Ir3Pd (Pm-3m, #221) (at the lattice parameters of Ni3Pd) was studied in PET-OMat-S (machine-learned potential), where its incompressibility equals 766 GPa.
cubic perovskite RbCaCl3 was studied in MACE-MPA-0 (machine-learned potential), where its incompressibility equals 24 GPa.